Simulation summary

C2/m β-Ga2O3 with 4.17% Ti-for-Ga substitution (1.6×10²¹ dopants per cm³), ordered array of neutral impurities, 6 nearest-neighbor O, pure host's r2SCAN lattice, local symmetry Cs, spin-orbit coupling neglected by HSE06 on r²SCAN geometries (remark: not checked against measurements) => share of the conduction band edge on Ti 0.6 %, spin splitting of the conduction band edge (minority minus majority) 0.005 eV